First-principles data

Q: What does transition-state theory on r2SCAN+rVV10 give for the reaction C9H22NO3Si* → C9H21NO3Si + H* at a full inhibitor layer of (3-aminopropyl)triethoxysilane (bound by APTES → SiC9H22NO3* + ½ H2; 1.3 per nm²) on bare Ru(0001) (1.57 nm² cell) (remark: this method missed its lab check on layers' densities and losses; faster ways of decomposing weren't searched; the loss may only thin the layer)?
A: The log10 of the site-normalized net reaction rate in s⁻¹ at 150 °C, with competing channels neglected is -20.2, the log10 of the site-normalized net reaction rate in s⁻¹ at 250 °C, with competing channels neglected is -12.0, the log10 of the site-normalized net reaction rate in s⁻¹ at 350 °C, with competing channels neglected is -6.4 and the log10 of the site-normalized net reaction rate in s⁻¹ at 450 °C, with competing channels neglected is -2.4.

Task: estimate the transition-state theory on optB88-vdW//r2SCAN+rVV10 result for the reaction N-H* + MoOCl4 → N-MoOCl3* + HCl on α-cristobalite SiO2(101) with 4.9 NH2 per nm² (1.63 nm² cell, gas at 10 Pa) (remark: r2SCAN+rVV10 missed its lab check on sticking probabilities; the adsorbed by-product has given its proton to another atom; the slab has a lower form; the surface is metastable, as it has a lower form).
Answer: log10(k_rev/s⁻¹) at 250 °C 4.8

Task: estimate the rev-vdW-DF2//r2SCAN+rVV10 result for the reaction O-H* + Ti(NMe2)4 → O-Ti(NMe2)3* + HNMe2 (Ti(NMe2)4 = tetrakis(dimethylamido)titanium) on native-oxide model for ruthenium consisting of a disordered RuO2 layer on Ru(0001) with 3.8 OH per square nanometre (1.57 nm² supercell) (remark: not checked against measurements; its electronic state is in doubt; one patch of a glass that a learned potential made).
Answer: final-state energy with products adsorbed, relative to reactants at infinite separation -3.02 eV, overall energy change of reaction from isolated reactants to isolated products -2.13 eV and reaction energy for desorption of the gaseous product 0.89 eV

Task: estimate the r2SCAN+rVV10 result for a full inhibitor layer of 1,3-diisopropylimidazol-2-ylidene (bound by IiPr → C9H15N2* + ½ H2) on bare TiN(100) (1.78 nm² cell, 1.7 molecules per nm²) (remark: its electronic state is in doubt).
Answer: mean d(C-Ti) of the bonds to the surface 2.30 Å, average Bader partial charge of the largest surface-bound fragment of a molecule -0.62 e and change in the surface-normal dipole moment per cell compared with the uninhibited surface, positive if its positive end is on the vacuum side 0.67 e Å

Task: estimate the transition-state theory on r2SCAN+rVV10 result for tetrakis(dimethylamido)hafnium adsorbed on a full inhibitor layer of 1,2-ethanedithiol (bound by ethanedithiol + NH2* → C2H5S2* + NH3; 3.4 per nm²) on amorphous Si3N4 with 4.3 NH2 and 4.3 NH per nm² (1.16 nm² cell, gas at 10 Pa) (remark: not checked against measurements; one patch of a glass that a learned potential made; the reference layer relaxed to a lower form; the slab has a lower form; with estimated vibrations).
Answer: base-10 logarithm of the equilibrium fractional coverage of the intact adsorbate at 250 °C, without reactions -8.3

Q: What does transition-state theory on optB88-vdW//r2SCAN+rVV10 give for the reaction CoCp(CO)2 → Co(C5H5)(CO)* + CO* (CoCp(CO)2 = dicarbonyl(cyclopentadienyl)cobalt) on clean (111) facet of Cu (0.88 nm² supercell, gas pressure 10 Pa) (remark: r2SCAN+rVV10 missed its lab check on sticking probabilities; a structure isn't fully relaxed; the product can fall back, so it assumes a further step that takes 1 s)?
A: The log10 of the site-normalized net reaction rate in s⁻¹ at 150 °C, with competing channels neglected is -0.7, the log10 of the site-normalized net reaction rate in s⁻¹ at 250 °C, with competing channels neglected is -3.1, the log10 of the site-normalized net reaction rate in s⁻¹ at 350 °C, with competing channels neglected is -4.7 and the log10 of the site-normalized net reaction rate in s⁻¹ at 450 °C, with competing channels neglected is -5.8.

Q: What does r2SCAN+rVV10 give for the reaction LaCp3 → C15H14La* + H* (by C-H scission; LaCp3 = tris(cyclopentadienyl)lanthanum) at a full inhibitor layer of aniline (bound by aniline → C6H6N* + ½ H2; 2.7 per nm²) on bare W(110) (1.48 nm² cell) (remark: not checked against measurements; an unconfirmed saddle; the inhibitors move aside, over an unknown barrier)?
A: The transition-state level, with the zero of energy at the separated reactants is 0.08 eV, the activation barrier from the adsorbed state is 1.32 eV and the ΔE_TS, inhibited minus uninhibited surface, each at its best site is 3.57 eV.

Q: What does transition-state theory on ωB97M-V//r2SCAN+rVV10 give for the reaction N-H* + Ru(PhEt)(Et-chd) → N-Ru(Et-chd)(PhEt·H)* (Ru(PhEt)(Et-chd) = (1-ethyl-1,4-cyclohexadiene)(ethylbenzene)ruthenium) on amorphous Si2N2O substrate exposing 1.7 NH2, 3.4 OH and 3.4 NH sites per square nanometer (1.18 nm² supercell, gas pressure 10 Pa) (remark: r2SCAN+rVV10 missed its lab check on sticking probabilities; a lower path may exist; crowded by its periodic images; its edge-sharing tetrahedra may be unusually reactive; one patch of a glass that a learned potential made; the slab has a lower form; with estimated vibrations)?
A: The log10 k_fwd (k_fwd in s⁻¹, adsorbed reactant) at 250 °C is -10.7.